First-principles data

1. gas-phase dissociation Nb(O)HEt2 → Nb(O)HEt + C2H5: PBE0-D3(BJ)//ωB97X-D3(BJ) (remark: not checked against measurements) BDE(0 K) 2.76 eV
2. gas-phase dissociation SnCl2(PMe3) → SnCl(PMe3) + Cl: CCSD(T)//ωB97X-D3(BJ) (remark: not checked against measurements) BDE(0 K) 3.99 eV
3. gas-phase dissociation Zr(OMe)4(PH3) → Zr(OMe)3(PH3) + OCH3: r2SCAN-D4//ωB97X-D3(BJ) (remark: not checked against measurements) BDE(0 K) 4.49 eV
4. reaction ZrCl3(O2CH)(g) → ZrCl3(g) + O2CH(g): CCSD(T)//ωB97X-D3(BJ) (remark: not checked against measurements) BDE(0 K) 5.45 eV